Q: What does PBEsol give for Sb substituting for Ge (site 3 of 3) in SnGe5Te6 in Pm (1 in 10)?
A: The calculated gap between the highest occupied and lowest unoccupied levels is 0.000 eV.

Task: estimate the HSE06 result for tin on the gallium site (SnGa) in sodium gallium iodide Na3GaI4 in I4/mmm, #139 (1 of 4 replaced).
Answer: calculated gap between the highest occupied and lowest unoccupied levels 0.000 eV

Q: What does HSE06 give for silver on the tin site (AgSn) in cassiterite (tin(IV) oxide) (1 of 8 replaced)?
A: The calculated gap between the highest occupied and lowest unoccupied levels is 0.000 eV.

Task: estimate the SCAN+rVV10 result for a neutral Si vacancy (site 2 of 9) in Sn2Ge5Si9 in P1 (32-atom cell).
Answer: calculated gap between the highest occupied and lowest unoccupied levels 0.000 eV

Q: What does LDA+SOC give for rhodium on the bismuth site (RhBi) (6-fold site) in laitakarite (Bi4Se3) in R-3m, #166 (1 of 16 replaced)?
A: The calculated gap between the highest occupied and lowest unoccupied levels is 0.000 eV.

Task: estimate the PBEsol result for phosphorus on the nitrogen site (PN) in molybdenum zinc nitride Mo3Zn2N in P4_132, #213 (1 of 4 replaced).
Answer: calculated gap between the highest occupied and lowest unoccupied levels 0.000 eV

Task: estimate the HSE03 result for a neutral In interstitial in InCuFe2Se4 in I-42m (32-atom cell).
Answer: calculated gap between the highest occupied and lowest unoccupied levels 0.067 eV, total spin magnetic moment of the cell 1 Bohr magnetons and maximum spin magnetic moment on a single atom 3.502 Bohr magnetons

Task: estimate the PBEsol result for hydrogen on the oxygen site (HO) (2-fold site) in monoclinic zinc molybdenum oxide (1 of 16 replaced).
Answer: calculated gap between the highest occupied and lowest unoccupied levels 0.552 eV

Task: estimate the PBEsol result for a neutral As-on-Al antisite (site 1 of 2) in Ga2Al2As3Sb in P3m1 (32-atom cell).
Answer: calculated gap between the highest occupied and lowest unoccupied levels 0.000 eV

Task: estimate the HSEsol result for the cesium rhenium oxide Cs3ReO4 in Imm2, #44.
Answer: calculated gap between the highest occupied and lowest unoccupied levels 2.978 eV

Task: estimate the r2SCAN result for gold on the niobium site (AuNb) in NbTe4 (niobium tetratelluride) in C2/c, #15 (1 of 6 replaced).
Answer: calculated gap between the highest occupied and lowest unoccupied levels 0.000 eV

Q: What does PBEsol give for lead on the gallium site (PbGa) (site 2 of 6) in gallium aluminum antimonide Ga6AlSb7 in Cm, #8 (1 of 18 replaced)?
A: The calculated gap between the highest occupied and lowest unoccupied levels is 0.000 eV.

Task: estimate the PBEsol0 result for a neutral magnesium-site vacancy (VMg) (6-fold site) in CuMg2TeO6 in P1, #1 (30-site supercell).
Answer: calculated gap between the highest occupied and lowest unoccupied levels 1.752 eV and maximum spin magnetic moment on a single atom 0.973 Bohr magnetons

Task: estimate the mBEEF result for Sn6Rh6SbS5 in P1, #1 (well-separated dopants).
Answer: calculated gap between the highest occupied and lowest unoccupied levels 0.000 eV

Task: estimate the HSE06 result for O substituting for N in Ti3InN in Pm-3m (1 in 8).
Answer: calculated gap between the highest occupied and lowest unoccupied levels 0.000 eV

Task: estimate the PBEsol result for a neutral Sb-on-Ag antisite in AgIn3Sb2Te2 in P-4m2 (32-atom cell).
Answer: calculated gap between the highest occupied and lowest unoccupied levels 0.000 eV